Simulation summary

Calculations on a Ga atom (bonded to 5 O; 3.69 Å from the defect) at an O vacancy (charge 0; the missing O was bonded to 3 In and 1 Ga; nearest metals In at 1.5 Å, In at 2.1 Å, Ga at 2.5 Å, In at 2.8 Å and Ga at 3.5 Å) in InGaZnO4 (amorphous) with LAK on r2SCAN geometries (remark: such values missed their lab check; a learned potential made the glass) yield a ⁷¹Ga quadrupole coupling C_Q (eQV_zz/h) of -16.7 MHz.